Computed values

Within harmonic transition-state theory on optB88-vdW//rev-vdW-DF2, the reaction SiH2Br2* → SiH2Br* + Br* on Si-terminated hexagonal MoSi2(10-11) (remark: the same calculation in rev-vdW-DF2 missed its lab check on barriers; the surface itself rearranges; the saddle is mainly another motion than the bond's breaking; further bonds break past the saddle) is found to have a log10 k$_{b}$ (s⁻¹ per site, unit coverages) at 300 °C of 2.6.
Within harmonic transition-state theory on r2SCAN+rVV10//rev-vdW-DF2, the decomposition CoH* ⟶ Co* + H* over Al/Co-terminated CoAl(110) (remark: the same calculation in rev-vdW-DF2 missed its lab check on barriers; the energy of spin polarization is rev-vdW-DF2's; the program warned about an electronic state; the slab's lower magnetic state isn't used) is found to have a log10 k$_{b}$ (s⁻¹ per site, unit coverages) at 300 °C of 9.9.
the elementary step *Al(CH$_{3}$)$_{2}$ + *MoO$_{2}$Cl$_{2}$ → *Al(CH$_{3}$)$_{2}$Cl + *MoO$_{2}$Cl on the Mo(111) surface was studied in harmonic transition-state theory on r2SCAN+rVV10//rev-vdW-DF2 (remark: the same calculation in rev-vdW-DF2 missed its lab check on barriers), where its log10 k$_{b}$ (s⁻¹ per site, unit coverages) at 300 °C equals 7.3.
SiH* → H* + Si* on Si-precovered Rh(211) (20.6 Si atoms/nm²) (slab cell with a surface area of 1.07 nm²) was studied in harmonic transition-state theory on r2SCAN+rVV10//rev-vdW-DF2 (remark: the same calculation in rev-vdW-DF2 missed its lab check on clean surfaces' barriers; the surface itself rearranges; the layer rearranges into a lower form than its reference; an adsorbed state may be short-lived; the layer has a lower arrangement that the search missed; the barrier may be too high, as the path starts above the reactants' lowest state; counts from the reactant's rearranged layer; the top may be too high, as its layer is in a higher form than the reactant's; a lower path, on which other bonds change too, may exist; the slab's lower magnetic state isn't used), where its log10 k$_{b}$ (s⁻¹ per site, unit coverages) at 300 °C equals 4.6.
Within harmonic transition-state theory on optB88-vdW//rev-vdW-DF2, the surface step NbI$_{5}$* + Si* ⟶ NbI$_{4}$* + SiI* on NbSi$_{2}$(10-12) terminated by Si (remark: the same calculation in rev-vdW-DF2 missed its lab check on barriers; the surface itself rearranges; a pose with a barely broken bond is lower; only an estimate, as no saddle converged) is found to have a log10 k$_{b}$ (s⁻¹ per site, unit coverages) at 300 °C of -2.1.
the reaction RuO(OH)* → RuO$_{2}$* + H* on Ru/Si-terminated CsCl-type RuSi(110) was studied in harmonic transition-state theory on rev-vdW-DF2 (remark: this method missed its lab check on barriers; the surface itself rearranges), where its log10 k$_{b}$ (s⁻¹ per site, unit coverages) at 300 °C equals 1.7.
the reaction Ti(N(CH3)2)2Cl2* + Si* → Ti(N(CH3)2)2Cl* + SiCl* on Si-terminated C54-TiSi2(111) was studied in harmonic transition-state theory on rev-vdW-DF2 (remark: this method missed its lab check on barriers; the barrier may be too low, as DFT didn't follow the whole path), where its log10 k$_{b}$ (s⁻¹ per site, unit coverages) at 300 °C equals 9.2.
Within harmonic transition-state theory on optB88-vdW//rev-vdW-DF2, loss of one H atom from adsorbed CH$_{3}$CHCHC to the surface, forming CH$_{2}$CHCHC* and H*, on Si-terminated WSi$_{2}$(112) in the tetragonal phase (remark: the same calculation in rev-vdW-DF2 missed its lab check on barriers; the surface itself rearranges) is found to have a log10 k$_{b}$ (s⁻¹ per site, unit coverages) at 300 °C of 1.0.